Calculated properties

At the HSE06 level, rhombohedral SrZrN2 in R-3m shows a calculated minimum direct band gap of 1.73 eV and a calculated fundamental gap including spin–orbit effects of 1.15 eV.
At the HSE06, as a correction to r²SCAN+rVV10 level, tetragonal CdZn4Se5 (1110) in I-4m2 shows an IP_HSE06 of 6.24 eV and a depth of the HSE06 conduction band minimum below the vacuum level of 4.08 eV.
According to r²SCAN, orthorhombic HfMoAl (010) in Cmcm has a surface energy σ of 2.13 J/m^2.
According to r²SCAN+rVV10, hexagonal EuZn5 (10-10) in P6/mmm has a surface energy σ of 1.26 J/m^2.
At the r²SCAN level, the (104) surface of NdMn2Si2 in I4/mmm shows a surface energy σ of 1.39 J/m^2.
At the r²SCAN level, PuNi2Ga in Pmma shows a net magnetization of 0.00 μB/atom.
According to HSE06, CoSbSe in P213 has a calculated bandgap energy of 1.20 eV.
According to r²SCAN, tetragonal Zr5Ge4 (001) in P4_12_12 has a surface energy σ of 1.82 J/m^2.